alpha-Li₃N, oxygen at the nitrogen position (ON), sublattice concentration 1/8 by LAK (remark: doubtful) => cell spin magnetic moment 0.928 μB
Li2CdSiO4 (Pmn21), In substituting for Si, 1 in 4 by SOGGA => cell spin magnetic moment 1 μB, max. atomic spin moment ms 0.162 μB
monoclinic Mg₂GeSi₂O₈ (C2/m, #12), neutral magnesium vacancy (VMg), supercell of 26 atoms by PBEsol => cell spin magnetic moment 2 μB, max. atomic spin moment ms 0.601 μB
triclinic MoTlOI₄ (P1, #1), neutral antisite iodine on the thallium sublattice (ITl), supercell of 28 atoms by N12 (remark: not the ground state) => cell spin magnetic moment 1.932 μB, max. atomic spin moment ms 0.596 μB